Calculations on W3MoSi8(010) surface [Cmmm] (11.8 Å thick layer) with PBE yield a DOS within ~0.2 eV of E_F of 0.490 states/eV per atom.
With PBE, we obtain for bcc gold(111) surface (8.4 Å thick layer) a DOS within ~0.2 eV of E_F of 0.330 states/eV per atom.
With revPBE+D3(BJ), we obtain for Si2CGe [Pmn21] a DOS within ~0.2 eV of E_F of 0.132 states/eV per atom.
Calculations on B31 nickel monosilicide with revPBE yield a DOS within ~0.2 eV of E_F of 0.259 states/eV per atom.
With PBE, we obtain for MnVN2(11-20) surface [R-3m] (7.2 Å thick layer) a DOS within ~0.2 eV of E_F of 0.691 states/eV per atom and a spin polarization near E_F of 2.11 %.
Calculations on Au3In2Bi [C2/m] with PBE yield a DOS within ~0.2 eV of E_F of 0.407 states/eV per atom.
With r2SCAN, we obtain for the (001) surface of CoCu3 [Cmcm] (5.3 Å film) a DOS within ~0.2 eV of E_F of 0.508 states/eV per atom, a spin polarization near E_F of -34.21 % and a maximum spin magnetic moment on a single atom of 1.977 μB.
Calculations on WCoAl(0001) surface [P3_112] (4.3 Å thick layer) with PBEsol yield a DOS within ~0.2 eV of E_F of 0.716 states/eV per atom.
Calculations on TaNb(010) surface [Cmmm] (13.9 Å thick layer) with PBE yield a DOS within ~0.2 eV of E_F of 1.350 states/eV per atom.
Calculations on PdTa2S2Se4 [Cm] with r2SCAN+rVV10 yield a DOS within ~0.2 eV of E_F of 0.128 states/eV per atom.
Calculations on CoNiB(010) surface [Ima2] (4.9 Å thick layer) with PBE yield a DOS within ~0.2 eV of E_F of 1.050 states/eV per atom, a spin polarization near E_F of -37.37 % and a maximum spin magnetic moment on a single atom of 1.268 μB.
With PBEsol, we obtain for Ti3CrN4(010) surface [C2/m] (5.9 Å thick layer) a DOS within ~0.2 eV of E_F of 0.473 states/eV per atom, a spin polarization near E_F of -7.67 % and a maximum spin magnetic moment on a single atom of 1.857 μB.
With PBE, we obtain for rutile-type iridium dioxide(100) surface (11.4 Å thick layer) a DOS within ~0.2 eV of E_F of 0.837 states/eV per atom.
Calculations on Ag2CuSn [P2_1/m] with PW91 yield a DOS within ~0.2 eV of E_F of 0.247 states/eV per atom.
Calculations on a (001) surface slab of ruthenium metal (Ru) (~9 Å thick, outermost Ru replaced by Pt) with PBEsol yield a DOS within ~0.2 eV of E_F of 1.044 states/eV per atom.
With PBEsol+D3(BJ), we obtain for copper (Cu) [Fm-3m] a DOS within ~0.2 eV of E_F of 0.291 states/eV per atom and an average band velocity magnitude at E_F of 11.82 10⁵ m/s.